Computed values

compound; symmetry; functional; result
Ca2GaAlO5; #46; r2SCAN; "mean Bader effective charge Q_B of Ca 1.58 e; mean Bader effective charge Q_B of Ga 1.88 e; mean Bader effective charge Q_B of Al 2.59 e; mean Bader effective charge Q_B of O -1.53 e"
EuYAuTe3; Cmcm; r2SCAN+rVV10; "mean Bader effective charge Q_B of Eu 1.42 e; mean Bader effective charge Q_B of Y 1.85 e; mean Bader effective charge Q_B of Au -0.48 e; mean Bader effective charge Q_B of Te -0.93 e"